Calculated properties

MnCl2Br2 (P-1, No. 2), neutral point defect H_i, 30-site supercell / DFT (LDA) / calculated widest DOS gap near the Fermi level EF 0.282 eV / calculated highest occupied to lowest unoccupied eigenvalue gap 0.282 eV
Rb2CdSn (Cmcm, No. 63) / DFT (r2SCAN) / conduction-band effective mass 0.59 m_0
La6ZnBi2 (P-62m, No. 189), (10-10) surface plane, thickness t = 15.0 Å / DFT (r2SCAN) / surface formation energy 0.77 J/m^2
SrRh2As2 (I4/mmm, No. 139), (100) surface plane, thickness t = 6.0 Å / DFT-PBEsol / E_vac − EF 4.10 eV
Ni5AsTe2, point defect P_As in a sheet, 1/4 substitution / DFT-PBEsol / E_vac − EF 4.18 eV
hexagonal BaTiO3, point defect Sc_Ti (site 1 of 2), 1/6 substitution / MVS / net μ_spin per cell 1.006 μB / maximum spin magnetic moment on a single atom 0.111 μB
SrFeN2 (P2_1/c, No. 14), (010) surface plane, thickness t = 15.3 Å / DFT (LDA) / density of states N(E) averaged over approximately EF ± 0.2 eV 0.503 states/eV per atom
Hf2TaZr3GaBi2 (Amm2) / DFT (r2SCAN) / calculated band gap 0.00 eV
SrGeN2 (P21/c), (001) surface, 10.5 Å film / hybrid DFT (HSE06) / average nearest-neighbor distance 1.978 angstrom / slab thickness between the outermost nuclei 9.505 angstrom / shortest interatomic contact 1.777 angstrom
Ti4TaAl5 (P2/m), (110) surface, 5.2 Å film / r2SCAN+SOC / density of states N(E) averaged over approximately EF ± 0.2 eV 1.176 states/eV per atom
Ni5GaBi (P4/mmm), In substituting for Bi, 1 in 4 / hybrid DFT (HSE06) / density of states N(E) averaged over approximately EF ± 0.4 eV 0.430 states/eV per atom
Mg3Se2Te (Cc, No. 9) / DFT-PBEsol / Debye temperature (elastic) 217.6 K
Cu2InAlO4 (C2/m, No. 12) / DFT (r2SCAN) / a 14.58 angstrom / unit cell dimension b 3.051 angstrom / cell parameter along the c axis 10.73 angstrom
GdRu3B2 (P6/mmm, No. 191), neutral point defect V_Gd, 36-site supercell / PBEsol+U / density of states N(E) averaged over approximately EF ± 0.4 eV 0.823 states/eV per atom / degree of spin polarisation around EF 2.50 % / net μ_spin per cell 33.94 μB / maximum spin magnetic moment on a single atom 6.915 μB
CuHg2InSe4 (Cm, No. 8), (010) surface plane, thickness t = 6.3 Å / DFT-PBEsol / surface formation energy 0.28 J/m^2
RhPt2Ni2Al5 (P4/mmm), (110) surface, 4.2 Å film / hybrid DFT (HSE06) (remark: doubtful: it includes the strain energy of another functional's geometry) / surface formation energy 1.64 J/m^2
Y4N3 (R-3m, No. 166), (11-20) surface plane, thickness t = 6.9 Å / DFT-PBEsol / density of states N(E) averaged over approximately EF ± 0.2 eV 0.733 states/eV per atom
HgTeSe2, point defect Sb_Se in a sheet, 1/24 substitution / HSE12 / calculated widest DOS gap near the Fermi level EF 1.829 eV / calculated highest occupied to lowest unoccupied eigenvalue gap 0.581 eV / net μ_spin per cell 1 μB / maximum spin magnetic moment on a single atom 0.140 μB
PdNi2 (Immm, No. 71), (100) surface plane, thickness t = 5.2 Å / MEAM (force field) / surface formation energy 1.82 J/m^2
Yb5Si3 (P6_3/mcm, No. 193), (10-11) surface plane, thickness t = 7.1 Å / DFT-PBEsol (remark: doubtful: the cells may differ in a second way, such as a distortion that only some of them made, so their differences needn't come from the stated change) / density of states N(E) averaged over approximately EF ± 0.2 eV 3.491 states/eV per atom
Al6PAs5 (C222, No. 21), neutral point defect P_Al (next to 3 As and 1 P), 48-atom host supercell, chemical potentials taken from the elemental phases / PET-OMat-S (machine-learned potential) / formation energy E_f 2.56 eV
V6CrGe (Pm-3), neutral Cr vacancy, 32-atom cell, from the pure elements / AM05 (remark: doubtful: it includes the strain energy of another functional's geometry) / formation energy E_f 2.96 eV
Zr4GeC2S (P-6m2), (11-20) surface, 6.7 Å film / DFT (r2SCAN) / density of states N(E) averaged over approximately EF ± 0.2 eV 0.561 states/eV per atom
CaNiAgGe (P4/nmm, No. 129), (100) surface plane, thickness t = 9.8 Å / DFT (r2SCAN) / density of states N(E) averaged over approximately EF ± 0.2 eV 0.535 states/eV per atom
TiTaCo3Cu (R3m, No. 160), neutral point defect Ti_Ta, 24-site supercell / r2SCAN+rVV10 / density of states N(E) averaged over approximately EF ± 0.4 eV 1.244 states/eV per atom
ordered Ge0.75Si0.25 (P3, No. 143), neutral point defect V_Si (site 3 of 3), Ge-rich limit, 72-atom supercell / SevenNet-l3i5 (machine-learned potential) / formation energy E_f 1.43 eV
SrMg5Y4 (P4/mmm) / DFT (LDA) / density of states N(E) averaged over approximately EF ± 0.4 eV 1.046 states/eV per atom
ScBiRu2O6 (R3, No. 146), neutral point defect O_i, 30-site supercell / DFT-PBEsol (remark: doubtful: the average over energy may be far from the value at the Fermi level itself, and can even change the other way) / density of states N(E) averaged over approximately EF ± 0.4 eV 0.555 states/eV per atom
InGa2Al2Sb5 (Cm, No. 8), (010) surface plane, thickness t = 6.6 Å / optPBE-vdW (remark: doubtful: it includes the strain energy of another functional's geometry) / surface formation energy 0.58 J/m^2
MoVSe4 (P-3m1, No. 164), point defect Bi_V, 1/6 substitution / rVV10 / density of states N(E) averaged over approximately EF ± 0.4 eV 0.299 states/eV per atom / degree of spin polarisation around EF -7.99 % / net μ_spin per cell 3.859 μB / maximum spin magnetic moment on a single atom 0.964 μB
TiIn2 (Cmmm), (100) surface, 4.2 Å film / DFT (r2SCAN) / average nearest-neighbor distance 2.796 angstrom / slab thickness between the outermost nuclei 3.306 angstrom / shortest interatomic contact 2.660 angstrom
Au4Cu4In (I4/m, No. 87), (100) surface plane, thickness t = 12.1 Å / PET-OMat-S (machine-learned potential) / surface formation energy 0.98 J/m^2